Calculations on TaPd6Ga in P4/mmm with r2SCAN yield a distance between nearest palladium atoms of 2.74 Å, a Ta–Pd nearest-neighbor distance of 2.74 Å and a Pd–Ga nearest-neighbor distance of 2.77 Å.